Simulation summary

- TaPd6Te (No. 123), neutral V_Pd (next to 8 Pd, 2 Ta and 2 Te), 32-atom cell, from the pure elements: HSE06 (remark: doubtful: it includes the strain energy of another functional's geometry) formation energy E_f 1.69 eV
- SrNiGe3 (No. 107), neutral V_Sr, 25-atom cell, from the pure elements: rev-vdW-DF2 (remark: doubtful: it includes the strain energy of another functional's geometry) formation energy E_f 2.88 eV